Computed values

Calculations on a surface Zn atom (bonded to 3 O, and to N of the adsorbate; 1.2 Å below the adsorbate-free surface's top heavy atom) beside the adsorbed product of the step O-Ga(NMe2)2* + H2O → O-Ga(NMe2)(OH)* + HNMe2 (earlier: Ga(NMe2)3 monomer binds at O-H and loses NMe2 as HNMe2) on hydroxylated wurtzite ZnO(0001), with 5.6 bridging OH per nm² (coverage 0.92 per nm²) with r²SCAN on r²SCAN+rVV10 geometries (remark: the slab has an unscreened polarization field; the product may have lower forms) yield a net Bader charge of the zinc atom in the ground state of 1.25 e and a Zn Bader charge (core-hole state, incl. hole charge) of 1.81 e.